Formula  Symmetry  Functional  Remark  Lowest plasmon excitation energy (polarization-averaged or polarized along the best-conducting direction) [eV]
Ti5Ru  P4/mmm  r2SCAN, for the best-conducting or the mean polarisation  above a zero of ε1 at 1.45 eV that is too damped to count  15.99